Relaxed structures from a DFT study of the aqueous cleavage of the Si-F bond of Si(OH)3-F by acid hydrolysis with H3O⁺; 1 further explicit water

They can include metastable forms and fragments. Learned potentials proposed many of the starting structures.

The reactants' complex (1 F, 8 H, 5 O and 1 Si atoms, charge +1, singlet), relaxed in B3LYP-D4 in a continuum of water:
15
pbc="F F F"
O -1.458 -0.028 0.15
Si -0.852 1.449 -0.151
O 0.745 1.183 -0.361
O -1.211 2.585 0.942
F -1.472 2.032 -1.506
O 1.986 -1.164 -0.351
O -0.064 -2.42 0.111
H -2.395 -0.13 0.385
H 1.351 1.935 -0.469
H -0.945 2.479 1.869
H -0.698 -1.664 0.116
H 2.611 -1.229 0.395
H 1.619 -0.23 -0.356
H -0.331 -2.994 -0.626
H 1.114 -1.802 -0.148

The products' complex (1 F, 8 H, 5 O and 1 Si atoms, charge +1, singlet), relaxed in B3LYP-D4 in a continuum of water:
15
pbc="F F F"
O -1.065 -1.668 1.622
Si -0.387 -0.255 1.202
O 1.01 -0.463 0.347
O -0.199 0.625 2.548
F -0.739 1.558 -2.112
O 1.543 0.284 -2.041
O -1.275 0.628 0.131
H -1.163 -2.382 0.973
H 1.755 -0.93 0.76
H -0.029 0.198 3.402
H 1.579 -0.477 -2.654
H 0.728 0.821 -2.263
H 1.386 -0.069 -1.086
H -0.981 1.208 -1.221
H -2.164 0.923 0.392

An intermediate (1 F, 8 H, 5 O and 1 Si atoms, charge +1, singlet), relaxed in B3LYP-D4 in a continuum of water:
15
pbc="F F F"
O -0.313 -0.825 -0.189
Si 0.297 0.61 0.451
O -0.626 1.403 1.559
O 1.915 0.875 0.32
F -0.178 1.473 -0.888
O -1.316 -1.237 -2.376
O 0.821 -0.522 2.017
H -0.861 -1.024 -1.398
H -1.202 2.096 1.202
H 2.19 1.397 -0.449
H -2.032 -0.596 -2.551
H -0.648 -1.116 -3.079
H -0.228 -1.64 0.33
H 1.777 -0.606 2.183
H 0.403 -0.289 2.865

An intermediate (1 F, 8 H, 5 O and 1 Si atoms, charge +1, singlet), relaxed in B3LYP-D4 in a continuum of water:
15
pbc="F F F"
O -0.304 -0.826 -0.194
Si 0.307 0.607 0.448
O -0.611 1.396 1.562
O 1.925 0.873 0.311
F -0.174 1.474 -0.886
O -1.326 -1.234 -2.372
O 0.84 -0.529 2.007
H -0.865 -1.02 -1.396
H -1.185 2.093 1.21
H 2.196 1.4 -0.457
H -2.107 -0.66 -2.498
H -0.695 -1.017 -3.085
H -0.215 -1.644 0.32
H 1.796 -0.603 2.173
H 0.418 -0.309 2.857
